formula  space group  system  functional  result
V₂Se₃ (vanadium selenide)  P3̄1c  lattice fixed to that of Cr₂Se₃  HSE06  calculated band gap 0.00 eV
HgAl₂Po₄  I4̄  +3% equibiaxial strain in (001)  PBEsol  energy relative to the unstrained cell 5.254 meV/atom; mean in-plane stress, positive in tension 0.795 GPa